Compound; Space group; Case; Method; Remark; Result
Sn₄Sr₃Zn₂; C2/m; -; DFT-HSE06; doubtful: it includes the strain energy of another functional's geometry; heat of formation -0.54 eV per atom
Bi₂ILuO₄; P4/mmm; Cd-on-Lu substitution, 1 out of 4; AM05; doubtful; "total magnetic moment per cell 0.438 μ_B; maximum spin magnetic moment on a single atom 0.109 μ_B"